Calculated properties

* orthorhombic ordered Ge0.125Si0.875 [Amm2], -0.5% [001] uniaxial strain: CHGNet 0.3.0 (machine-learned potential) lowest optical phonon at the zone centre (negative if imaginary) 94.28 cm⁻¹